DFT results

At the DFT-r2SCAN level, strontianite (strontium carbonate) (Pnma) shows a net moment of 0.0 μB per atom.

According to HSE06+D3, In2Se3 (R-3m) has a net moment of 0.0 μB per atom.

According to DFT-r2SCAN, CaAl$_{2}$Si$_{2}$As$_{2}$ (R$\bar{3}$m) has a net moment of 0.0 μB per atom.

At the DFT-r2SCAN level, CuCoTe2 (P-3m1) shows a net moment of 0.0 μB per atom.

At the DFT-r2SCAN level, PrCd3P3 (P63/mmc) (remark: 4f moments left out) shows a net moment of 0.0 μB per atom.

At the DFT-r2SCAN level, MgAlB$_{4}$ (P6/mmm) shows a net moment of 0.0 μB per atom.

According to HSEsol, Tl$_{2}$Hg$_{4}$AlBr$_{3}$Cl$_{6}$ (P$\bar{1}$) has a net moment of 0.0 μB per atom.

At the DFT-r2SCAN level, Li$_{5}$NbO$_{5}$ (C2/m) shows a net moment of 0.0 μB per atom.

At the DFT-r2SCAN level, Be$_{7}$Al$_{2}$SiB$_{2}$O$_{15}$ (R3m) shows a net moment of 0.0 μB per atom.

According to r2SCAN+D4, AsP (Cmc21) has a net moment of 0.0 μB per atom.

At the DFT-HSE06 level, TlBa$_{2}$TaO$_{6}$ (Fm$\bar{3}$m) shows a net moment of 0.0 μB per atom.

According to DFT-r2SCAN, VW$_{2}$Mo$_{2}$ (C2/m) has a net moment of 0.0 μB per atom.

At the vdW-DF-cx level, gallium(II) selenide (P$\bar{3}$m1) shows a net moment of 0.0 μB per atom.

At the r2SCAN+rVV10 level, Ag$_{3}$CdIn$_{4}$ (Amm2) shows a net moment of 0.0 μB per atom.

At the r2SCAN+rVV10 level, BaAs (P$\bar{6}$2m) shows a net moment of 0.0 μB per atom.

According to DFT-r2SCAN, ThRu$_{4}$As$_{10}$P$_{2}$ (Imm2) has a net moment of 0.0 μB per atom.

According to DFT-HSE06, Ga$_{2}$GeSe (R3m) has a net moment of 0.0 μB per atom.

According to DFT-r2SCAN, YHfN$_{2}$ (R$\bar{3}$m) has a net moment of 0.0 μB per atom.

According to r2SCAN+rVV10, Cd4TeSe3 (Pmm2) has a net moment of 0.0 μB per atom.

At the DFT-r2SCAN level, Y$_{3}$InRh$_{4}$O$_{12}$ (Pm) shows a net moment of 0.0 μB per atom.

According to DFT-r2SCAN, Sr2AlTa3O11 (R-3c) has a net moment of 0.0 μB per atom.

According to DFT-r2SCAN, Ti2CuB3 (Cmcm) has a net moment of 0.0 μB per atom.

According to r2SCANh, ZnBeSi2N4 (I-4) has a net moment of 0.0 μB per atom.

According to r2SCAN+U, FeF4 (I41/a) has a net moment of 0.0 μB per atom.